[LAK on r2SCAN geometries] amorphous In-Ga-Zn oxide (In:Ga:Zn = 1:3:6), O atom (bonded to 1 Ga and 3 Zn; 3.43 Å from the defect) at an O vacancy (charge +2; the missing O was bonded to 1 In and 3 Zn; nearest metals Zn at 2.2 Å, Zn at 2.2 Å, Zn at 2.3 Å, In at 2.4 Å and Zn at 3.0 Å) (remark: such values missed their lab check; a learned potential made the glass; includes a lasting rearrangement of the glass; the sign means little, as η is near 1): nuclear quadrupole coupling constant C_Q of ¹⁷O = -2.12 MHz
[HSE06 on r2SCAN geometries] a-In–Ga–Zn–O with cation ratio In:Ga:Zn = 2:3:1, O atom (bonded to 3 In and 1 Ga; to 2 In and 1 Ga without the defect; 3.52 Å from the defect) at an O vacancy (charge +2; the missing O was bonded to 1 In and 2 Ga; nearest metals Ga at 2.0 Å, In at 2.0 Å, Ga at 3.0 Å, Ga at 3.1 Å and Ga at 3.5 Å) (remark: such values missed their lab check; a learned potential made the glass): nuclear quadrupole coupling constant C_Q of ¹⁷O = 3.23 MHz